According to ωB97M-V//r²SCAN+rVV10, the etch reaction NiCl2(s) + 2 H(Me2amd)(g) → Ni(Me2amd)2(g) + 2 HCl(g) (Me2amd = N,N'-dimethylacetamidinate) of NiCl2(s) (R-3m) (remark: only r2SCAN+rVV10 has a lab check's verdict) has an energy of the overall reaction per atom removed of 3.14 eV.